Simulation summary

With PBEsol ΔSCF on r²SCAN+rVV10 geometries, we obtain for a C atom (in a molecule with no bond to the surface; bonded to 3 H and N; one of 6 alike) of intact adsorbed HfCp(NMe2)3 on silanol-terminated SiO2 (α-cristobalite, (101) face) with 4.9 single ≡Si–OH sites per nm² (adsorbed at a surface density of 0.61 × 10¹⁴ per cm²) (remark: not checked against measurements) a core-level C 1s binding-energy shift (relative to C bonded to 3 H and N in gaseous HfCp(NMe2)3) of 0.64 eV.